DFT results

single Ni atom on free-standing graphene with a six-atom hole (one ring) by r2SCAN+rVV10 (remark: not checked against measurements; the atom falls into the opening, which then holds it; leaving the opening costs more) => barrier to pass through the sheet from where it lands 0.00 eV